DFT results

Compound	Symmetry	Method	Remark	E_f [eV atom⁻¹]
zinc metaborate	Cccm	PBEsol	-	-1.99
CdHg₃Zn₄S₈ (cadmium mercury zinc sulfide)	P3m1	LDA	doubtful: it includes the strain energy of another functional's geometry	-0.57
CsCl₂ (cesium chloride)	C2/m	PBEsol+D3(BJ)	-	-1.57
SnWS₄ (tin tungsten sulfide)	P6̄m2	MACE-MPA-0 (machine-learned potential)	doubtful: it includes the strain energy of another functional's geometry	-0.34
Au₂CuSi (gold copper silicide)	P4/mmm	rSCAN	doubtful: it includes the strain energy of another functional's geometry	0.15
ZrVB₄ (zirconium vanadium boride)	P6/mmm	HSE06	doubtful: it includes the strain energy of another functional's geometry	-0.91
GaBiIn₂S₆ (gallium bismuth indium sulfide)	Cm	rVV10	-	-0.57
Rb2HgGeSe4	I-42m	r2SCAN+SOC	-	-0.84
Pb₃CdSe₄ (lead cadmium selenide)	C2/m	LDA	-	-0.49
Y2LuInO	P4/mmm	mBEEF	-	-1.51
cesium hexachloroniobate(V)	R3̄m	PET-MAD-S 1.6 (machine-learned potential)	-	-1.76
Zn4S3Te	Amm2	PBEsol	-	-0.66
intermetallic SrCa₂Ga	P4mm	PET-OMAD-S (machine-learned potential)	-	-0.21
GaAl4P4N	P1	PBEsol	-	-0.61
In₅P₄As	Imm2	revTPSS	doubtful: it includes the strain energy of another functional's geometry	-0.16
LaPdSb	F-43m	r²SCAN	-	-1.25